Computed values

KTlTe$_2$ (No. 140) was studied in r2SCAN+D3(BJ) (remark: doubtful: the gap is so narrow that the bands may be inverted), where its average electron effective mass equals 0.18 m_0.

Rb$_2$Li$_2$GeO$_4$ (No. 12) was studied in DFT (PBEsol), where its average electron effective mass equals 0.39 m_0.

Hg2SeS (P1) was studied in SCAN+rVV10, where its average electron effective mass equals 0.79 m_0.

Within BLYP, GaVO$_4$ (No. 82) is found to have an average electron effective mass of 1.44 m_0.

Rb$_2$LuScS$_4$ (No. 10) was studied in DFT (PBEsol) (remark: doubtful), where its average electron effective mass equals 0.59 m_0.

SrAlAuS3 (Cmcm) was studied in DFT (PBEsol) (remark: doubtful), where its average electron effective mass equals 0.32 m_0.

Ca4ZnCuO6 (C2/m) was studied in AM05 (remark: doubtful: the gap is so narrow that the bands may be inverted), where its average electron effective mass equals 1.70 m_0.

Within HSE06 hybrid DFT, Ca$_2$CdTe$_3$ (No. 164) is found to have an average electron effective mass of 0.35 m_0.